Simulation summary

GGA-PBEsol gives SnGe6C in P3m1, trigonal (ε_[0001] = +1%, uniaxial) a density of states within about 0.2 eV of the Fermi level of 0.066 states/eV per atom, an energy relative to the unstrained cell of 1.125 meV/atom and a uniaxial stress, positive in tension of 1.697 GPa.
r2SCAN+rVV10 gives PtCuNi in F-43m, cubic a density of states within about 0.2 eV of the Fermi level of 1.060 states/eV per atom, a mean Fermi velocity of 2.259 10⁵ m/s, a spin polarisation near the Fermi level of -77.84 % and a largest spin moment on one atom of 0.803 μB.
GGA-PBEsol gives Rh3Al4 in I4/mmm, tetragonal a density of states within about 0.2 eV of the Fermi level of 0.382 states/eV per atom.
As measured, Mn4N (Pm-3m) has an ordered moment of 0.9 μB (for Mn, face-centre site). r²SCAN predicts that Mn4N in Pm-3m, cubic has a density of states within about 0.2 eV of the Fermi level of 0.807 states/eV per atom, a spin polarisation near the Fermi level of 35.87 % and a largest spin moment on one atom of 3.452 μB.
r²SCAN predicts that PdAuPb4 in I422, tetragonal has a density of states within about 0.2 eV of the Fermi level of 0.424 states/eV per atom.
rev-vdW-DF2 predicts that Cr2Fe2C in P4/mmm (+2% uniaxial strain along [001], other dimensions held) (remark: doubtful: the average over energy may be far from the value at the Fermi level itself, and can even change the other way) has a density of states within about 0.2 eV of the Fermi level of 0.921 states/eV per atom.
GGA-PBE predicts that BaNaAl8 in C2/m, monoclinic (lattice fixed to that of BaSrAl8) (remark: doubtful) has a density of states within about 0.2 eV of the Fermi level of 0.279 states/eV per atom.
GGA-PBE predicts that PdNiBi2 in P-3m1, trigonal has a density of states within about 0.2 eV of the Fermi level of 0.607 states/eV per atom and a mean Fermi velocity of 6.434 10⁵ m/s.
r²SCAN predicts that InB2P3 in Fmm2, orthorhombic (remark: doubtful) has a density of states within about 0.2 eV of the Fermi level of 0.074 states/eV per atom.
GGA-PBE predicts that face-centered cubic Ir (+0.75% isotropic strain within the (111) plane) has a density of states within about 0.2 eV of the Fermi level of 0.969 states/eV per atom, a mean Fermi velocity of 7.588 10⁵ m/s, an energy relative to the unstrained cell of 3.681 meV/atom and a mean in-plane stress, positive in tension of 5.455 GPa.
GGA-PBEsol gives Al in I-43d, cubic a density of states within about 0.2 eV of the Fermi level of 0.415 states/eV per atom.
r2SCAN+rVV10 predicts that RuRhCo2 in Cmmm, orthorhombic (+0.8% isotropic strain within the (001) plane) has a density of states within about 0.2 eV of the Fermi level of 1.004 states/eV per atom, a mean Fermi velocity of 3.369 10⁵ m/s, a spin polarisation near the Fermi level of -19.76 % and a largest spin moment on one atom of 2.089 μB.